Computed values

r2SCAN+U gives KNaCuP2O7 (P21/c) a net spin moment of 0.00 Bohr magnetons per atom.
r²SCAN predicts that Hf2Rh3Ir3 (Pmmm) has a spectral position of the reflectivity minimum of 490 nm and a reflectance at the dip minimum of 40 %.